{"compound": "Ni5AlS2", "space_group": "I4/mmm", "method": "mBEEF", "density of states N(E) averaged over approximately EF ± 0.4 eV [states/eV per atom]": 0.502}
{"compound": "YNiP2", "space_group": "I-4m2", "system": "Se substituting for P, 1 in 18", "method": "DFT-PBEsol", "density of states N(E) averaged over approximately EF ± 0.4 eV [states/eV per atom]": 0.307}
{"compound": "A15 trimolybdenum silicide", "space_group": "No. 223", "system": "molybdenum-site indium, 1 in 24", "method": "DFT (r2SCAN)", "density of states N(E) averaged over approximately EF ± 0.4 eV [states/eV per atom]": 0.490}
{"compound": "V4Ru4Ir5", "space_group": "No. 87", "method": "HSE12s", "density of states N(E) averaged over approximately EF ± 0.4 eV [states/eV per atom]": 0.580}
{"compound": "CoSeBr", "space_group": "No. 59", "system": "neutral cobalt vacancy, 24-atom cell", "method": "DFT (LDA)", "density of states N(E) averaged over approximately EF ± 0.4 eV [states/eV per atom]": 0.785, "total spin magnetic moment of the cell [μB]": 0.022, "highest spin magnetic moment among all atomic sites [μB]": 0.008}
{"compound": "MgLaSn6", "space_group": "P4/mmm", "system": "neutral La vacancy, 32-atom cell", "method": "vdW-DF2", "density of states N(E) averaged over approximately EF ± 0.4 eV [states/eV per atom]": 0.473}
{"compound": "TaRhNi4", "space_group": "No. 216", "system": "neutral nickel vacancy, 24-atom cell", "method": "hybrid DFT (HSE06)", "density of states N(E) averaged over approximately EF ± 0.4 eV [states/eV per atom]": 0.622}
{"compound": "Nb2AgF12", "space_group": "No. 2", "method": "r²SCAN+D3(BJ)", "density of states N(E) averaged over approximately EF ± 0.4 eV [states/eV per atom]": 0.195}